Simulation summary

Cl at the Σ11 (332)[1-10] symmetric tilt grain boundary in fcc Cu, substituting for Cu 3.1 Å from the boundary plane, one solute atom per 1.20 nm² by r2SCAN meta-GGA (remark: this method missed its lab check) → energy change on moving the solute from a substitutional site in bulk Cu to the segregation site -0.48 eV